Formula	Symmetry	System	Functional	Work function φ [eV]
SrNi4In2 intermetallic	I4/mcm, No. 140	(101) surface plane, 11.0 Å slab	r2SCAN+rVV10	3.6